Calculated properties

We ran r2SCAN+rVV10+SOC on ordered CsPbCl₁.₅Br₁.₅ [Pmmm, #47] (remark: doubtful: it includes the strain energy of another functional's geometry) and found that its energy relative to the P-4m2 order is -6.570 meV/atom. When ordered GaP₀.₅As₀.₅ [F4̄3m, #216] is calculated with SevenNet-0 (machine-learned potential), the energy relative to the P-4m2 order is 3.905 meV/atom. When CuZnO2 [R3m] is calculated with SevenNet-0 (machine-learned potential), the energy relative to the P-4m2 order is -9.729 meV/atom. We ran optB88-vdW on PbSiGe₂ [Ima2, #46] (ordered Ima2 structure) (remark: doubtful: it includes the strain energy of another functional's geometry) and found that its energy relative to the P-4m2 order is 9.661 meV/atom. We ran PBE on ordered InSb₀.₅As₀.₅ [F4̄3m, #216] (remark: doubtful: it includes the strain energy of another functional's geometry) and found that its energy relative to the P-4m2 order is 3.227 meV/atom. We ran PET-OMat-S (machine-learned potential) on AlGaPAs [C2] and found that its energy relative to the P-4m2 order is -0.021 meV/atom. When HfZrO4 [C2] is calculated with PBEsol, the energy relative to the P-4m2 order is -0.459 meV/atom. We ran PET-MAD-S 1.6 (machine-learned potential) on ordered ZnS₀.₅Se₀.₅ [F4̄3m, #216] and found that its energy relative to the P-4m2 order is 2.665 meV/atom. We ran r²SCAN on ordered Ga₀.₅Al₀.₅N [Ima2, #46] (remark: doubtful: it includes the strain energy of another functional's geometry) and found that its energy relative to the P-4m2 order is 2.956 meV/atom. When Rb3K3Ag2O2 [P4mm] is calculated with r²SCAN (remark: doubtful: it includes the strain energy of another functional's geometry), the energy relative to the P-4m2 order is -0.700 meV/atom. We ran rigid-ion Morse (force field) on ordered Mg₀.₅Zn₀.₅O [R3m, #160] and found that its energy relative to the P-4m2 order is 0.790 meV/atom. When ordered Al₀.₅Ga₀.₅P [R3m, #160] is calculated with PBE, the energy relative to the P-4m2 order is -0.679 meV/atom. When Sc₂Ru₃Cu₃C₂ (scandium ruthenium copper carbide) [P4mm, #99] is calculated with WC (remark: doubtful: it includes the strain energy of another functional's geometry), the energy relative to the P-4m2 order is -14.96 meV/atom. We ran rev-vdW-DF2 on ordered Hg₀.₅Cd₀.₅Te [F4̄3m, #216] and found that its energy relative to the P-4m2 order is -0.861 meV/atom. When AlGaAs2 [Ima2] is calculated with MACE-MPA-0 (machine-learned potential), the energy relative to the P-4m2 order is 0.383 meV/atom. We ran r2SCAN+D4 on ordered In₀.₅Ga₀.₅Sb [Ima2, #46] (remark: doubtful: it includes the strain energy of another functional's geometry) and found that its energy relative to the P-4m2 order is 3.525 meV/atom. We ran GFN1-xTB (tight binding) on ordered AlP₀.₅As₀.₅ [R3m, #160] and found that its energy relative to the P-4m2 order is 2.414 meV/atom. When ordered AlAs₀.₅Sb₀.₅ [P4̄m2, #115] (ordered P222 structure) is calculated with RPBE (remark: doubtful: it includes the strain energy of another functional's geometry), the energy relative to the P-4m2 order is -0.010 meV/atom. We ran PBE on Al2PSb [Ima2] and found that its energy relative to the P-4m2 order is 7.497 meV/atom. When ordered HgS₀.₇₅Te₀.₂₅ [I4̄2m, #121] (ordered Fmm2 structure) is calculated with PBEsol, the energy relative to the P-4m2 order is -1.525 meV/atom. We ran PBEsol+U on TiSi₃O₈ [P4̄m2, #115] (ordered Pmm2 structure) and found that its energy relative to the P-4m2 order is 0.000 meV/atom. When ordered Cd₀.₅Zn₀.₅S [Ima2, #46] is calculated with LDA, the energy relative to the P-4m2 order is 7.133 meV/atom. We ran PBE on ordered MgS₀.₅Se₀.₅ [F4̄3m, #216] and found that its energy relative to the P-4m2 order is 2.279 meV/atom. We ran PBE on InGa3Sb4 [I-42m] (I-42m order) (remark: doubtful: it includes the strain energy of another functional's geometry) and found that its energy relative to the P-4m2 order is -1.642 meV/atom.